Calculated properties

formula; symmetry; case; theory; remark; result
Mn6Co5Ni intermetallic; Immm, No. 71; (0 0 1) face, thickness t = 18.0 Å; BEEF-vdW; -; "density of states within about 0.2 eV of the Fermi level 0.914 states/eV per atom; spin polarisation near the Fermi level 50.35 %; largest spin moment on one atom 3.450 μB"
Co2Pt3Ni intermetallic; P-3m1, No. 164; (0001) face, thickness t = 19.3 Å; r2SCAN; -; "density of states within about 0.2 eV of the Fermi level 0.869 states/eV per atom; spin polarisation near the Fermi level -63.95 %; largest spin moment on one atom 2.147 μB"
Rh3Al4 intermetallic; R-3m, No. 166; (0001) face, thickness t = 20.2 Å; r2SCAN; -; density of states within about 0.2 eV of the Fermi level 0.439 states/eV per atom
Ca2NiCuSn4 intermetallic; Amm2, No. 38; (0 1 0) face, thickness t = 4.4 Å; HSE06; -; density of states within about 0.2 eV of the Fermi level 0.278 states/eV per atom
Pt3Ag intermetallic; R-3m, No. 166; (11-20) face, thickness t = 6.9 Å; v2-sregTM; -; density of states within about 0.2 eV of the Fermi level 1.213 states/eV per atom
CaGaAl2 intermetallic; Pnma, No. 62; (0 0 1) face, thickness t = 11.3 Å; PBEsol; doubtful; density of states within about 0.2 eV of the Fermi level 0.443 states/eV per atom
Ba2Sr2Zn; -; (001) film, about 13 Å thick (on the ordered crystal's own axes), with Eu for the outermost Sr; HSE12s; -; "density of states within about 0.2 eV of the Fermi level 0.968 states/eV per atom; spin polarisation near the Fermi level 31.52 %; largest spin moment on one atom 7.328 μB"
Ca2PtPd intermetallic; Fm-3m, No. 225; (1 1 0) face, thickness t = 4.9 Å; HSE06; -; density of states within about 0.2 eV of the Fermi level 0.360 states/eV per atom
TiNbSi4 (titanium niobium silicide); C2/m, No. 12; (1 0 0) face, thickness t = 6.8 Å; LDA; -; density of states within about 0.2 eV of the Fermi level 0.544 states/eV per atom
TaVGe (tantalum vanadium germanide); Pnma, No. 62; (0 1 0) face, thickness t = 6.8 Å; r2SCAN+D3(BJ)-ATM; -; density of states within about 0.2 eV of the Fermi level 0.614 states/eV per atom
HfTi2Al2 intermetallic; P4/mbm, No. 127; (1 0 0) face, thickness t = 14.7 Å; PBEsol; -; density of states within about 0.2 eV of the Fermi level 1.136 states/eV per atom
V3Mo2 intermetallic; R-3m, No. 166; (11-20) face, thickness t = 4.2 Å; LDA; -; density of states within about 0.2 eV of the Fermi level 1.605 states/eV per atom
Zn4Al intermetallic; -; film, in (10-11) orientation,, ~10 Å thick ({733} of the parent cubic lattice), outermost Zn replaced by Cd; PBEsol; -; density of states within about 0.2 eV of the Fermi level 0.278 states/eV per atom
Ca6Mg2N (calcium magnesium nitride); Fm-3m, No. 225; -; HSEsol; -; density of states within about 0.2 eV of the Fermi level 0.673 states/eV per atom
TiPdP; Pnma; (001) surface, 3.6 Å film; HSE12s; -; density of states within about 0.2 eV of the Fermi level 0.488 states/eV per atom
TbAl2Ge2; P-3m1; (11-20) surface, 4.2 Å film; PBEsol; -; "density of states within about 0.2 eV of the Fermi level 1.786 states/eV per atom; spin polarisation near the Fermi level -77.02 %; largest spin moment on one atom 5.751 μB"
Fe5Ni; C2/m; -; PBEsol; not the ground state; "density of states within about 0.2 eV of the Fermi level 1.490 states/eV per atom; spin polarisation near the Fermi level -6.48 %; shear modulus (Hill average) 163.0 GPa; Young's modulus (Hill average) 405.9 GPa; largest spin moment on one atom 1.270 μB; Poisson's ratio (Hill average) 0.245"
Cs2IrFCl5; I4mm; -; PBEsol; -; "density of states within about 0.2 eV of the Fermi level 0.763 states/eV per atom; spin polarisation near the Fermi level -87.02 %; shear modulus (Hill average) 5.79 GPa; Young's modulus (Hill average) 14.81 GPa; elastic constant C11 17.47 GPa; elastic constant C12 5.11 GPa"
YSn3 intermetallic; -; film, in (111) orientation,, ca. 11 Å thick; PBEsol; doubtful; density of states within about 0.2 eV of the Fermi level 0.635 states/eV per atom
CoNi2Cu intermetallic; R-3m, No. 166; -; PBEsol; -; "density of states within about 0.2 eV of the Fermi level 1.063 states/eV per atom; mean Fermi velocity 3.156 10⁵ m/s; spin polarisation near the Fermi level -66.94 %; shear modulus (Hill average) 97.63 GPa; Young's modulus (Hill average) 254.4 GPa; elastic constant C11 384.3 GPa"
Zr2CoGa3 intermetallic; -; film, in (10-10) orientation,, slab thickness of about 9 Å, surface indexed in the ordered cell; LDA; -; density of states within about 0.2 eV of the Fermi level 0.909 states/eV per atom
Cr4ZnC2P(11-20); P-6m2, No. 187; thickness t = 5.7 Å; r2SCAN; doubtful; "density of states within about 0.2 eV of the Fermi level 0.649 states/eV per atom; spin polarisation near the Fermi level 21.98 %; largest spin moment on one atom 2.940 μB"
Ti2MoAu intermetallic; Fm-3m, No. 225; (1 1 0) face, thickness t = 8.9 Å; HISS; -; density of states within about 0.2 eV of the Fermi level 0.471 states/eV per atom
WAl intermetallic; P4/nmm, No. 129; -; SOGGA; -; "density of states within about 0.2 eV of the Fermi level 0.475 states/eV per atom; mean Fermi velocity 4.241 10⁵ m/s"